Simulation summary

crystal & symmetry & system & theory & remark & result \\
\hline
tetragonal CuAg2Sn & I4/mmm, tetragonal & - & TM & - & energy of formation 0.0 eV per atom \\
orthorhombic CaZn2GaAl & Imm2, orthorhombic & on the lattice of LaZn2GaAl & DFT (r2SCAN) & - & density of states within about 0.2 eV of the Fermi level 0.300 states/eV per atom; Drude plasma energy (mean over directions) 5.990 eV; resistivity times mean free path, ρλ (mean over directions) 13.35 10⁻¹⁶ Ω m² \\
monoclinic GaAl3N2P2 & Pm, monoclinic & +3% uniaxial strain along [001] & DFT (r2SCAN) & - & longest distance from P to its first shell of neighbours 2.409 Å; mean transverse strain -0.733 % \\
rhombohedral Sn3Te4 & R-3m, rhombohedral & - & hybrid DFT (HSE06) & doubtful: it includes the strain energy of another functional's geometry & energy of formation -0.2 eV per atom \\
rhombohedral CO2 & R-3c, rhombohedral & at 1 GPa & r2SCAN+rVV10 & - & calculated smallest direct gap 7.473 eV \\
CsPbIrH6 & P3m1 & - & DFT-PBEsol & - & energy of formation -0.2 eV per atom \\
triclinic HgGaAlTe3Se & P1, triclinic & - & PET-OMAD-S+D3(BJ) (machine-learned potential) & - & transverse speed of sound in a polycrystal 1.724 km/s; elastic Debye temperature 187.4 K \\
trigonal Nb3MoS5Se3 & P3m1, trigonal & - & MS-PBEl & - & density of states within about 0.4 eV of the Fermi level 0.535 states/eV per atom \\
cubic V7Ru & Im-3m, cubic & - & DFT-PBEsol & - & volume 13 Å³ per atom \\
tetragonal HfNi4Al3 & P4/mmm, tetragonal & - & DFT (LDA) & - & density of states within about 0.2 eV of the Fermi level 0.473 states/eV per atom \\
tetragonal Ti3VCN3 & P4mm, tetragonal & - & hybrid DFT (HSE06) & - & energy of formation -1.5 eV per atom \\
AgInC4P2N2 & Cmm2 & - & DFT-PBEsol & - & mean electronic relative permittivity 2.756; long-wavelength refractive index (mean over directions) 1.660 \\
monoclinic CaCd4Se4Te & Cm, monoclinic & - & DFT (r2SCAN) & - & volume 25 Å³ per atom \\
trigonal BaVPO6 & P312, trigonal & - & PET-OMAD-S (machine-learned potential) & - & shear modulus (Hill average) 48.41 GPa; Young's modulus (Hill average) 127.8 GPa; elastic constant C11 247.6 GPa; elastic constant C12 121.5 GPa; elastic constant C13 59.41 GPa; elastic constant C33 147.4 GPa \\
NbRu3B & Pm-3m & - & hybrid DFT (HSE06) & - & bulk modulus 302 GPa \\
stannite Cu2CdGeTe4 & - & +1.6% uniaxial strain along [001] & ωB97X & - & calculated smallest direct gap 4.668 eV \\
tetragonal HfAg5 & P4/mmm, tetragonal & - & SCAN+rVV10 & - & volume 17 Å³ per atom \\
beta-TiBr3 & P63/mcm & at 3 GPa & optB86b-vdW & doubtful: the average over energy may be far from the value at the Fermi level itself, and can even change the other way & density of states within about 0.2 eV of the Fermi level 0.792 states/eV per atom \\
PdZrF6 & R-3 & - & DFT (r2SCAN) & - & lowest optical phonon at the zone centre (negative if imaginary) -26.86 cm⁻¹ \\
tetragonal SrAl2S4 & I422, tetragonal & - & PET-OMat-S (machine-learned potential) & - & bulk modulus 36 GPa \\
orthorhombic BeCdSSe & Pmc21, orthorhombic & - & PET-MAD-S 1.6 (machine-learned potential) & - & shear modulus (Hill average) 29.31 GPa; Young's modulus (Hill average) 76.86 GPa; Poisson's ratio (Hill average) 0.311; longitudinal speed of sound in a polycrystal 4.795 km/s; transverse speed of sound in a polycrystal 2.510 km/s; elastic Debye temperature 304.2 K \\
monoclinic Cd2AgInS4 & Cm, monoclinic & - & DFT (r2SCAN) & - & energy of formation -0.7 eV per atom \\
gamma-TiAl & P4/mmm & - & hybrid DFT (HSE06) & without LO-TO splitting & top optical phonon 298 cm⁻¹ \\
trigonal Ta2HfSi3C6 & P3m1, trigonal & - & HSE12s & - & density of states within about 0.4 eV of the Fermi level 0.260 states/eV per atom \\